Calculated properties

With r2SCAN+rVV10, we obtain for the etch step H2O2(g) → H2O (near the surface, with no covalent bond to it) + O (on a further Si), with the surface's Si-Si parted, and Si-H formed (the first reaction of H2O2 near the Si-Si back bond of (*Si)3Si(OH)) on hydrogen-terminated silicon (111) with one Si-H bond per top-layer atom (simulation box with 1.15 nm² in-plane area) a ZPE(TS) − ZPE(adsorbed reactant) of -0.09 eV, a zero-point vibrational energy (ZPVE) contribution to the transition state energy relative to isolated reactants of -0.02 eV, a ZPE correction to E_ads (before reaction) of 0.08 eV and a zero-point energy correction to the reaction energy relative to the separated reactants of 0.04 eV.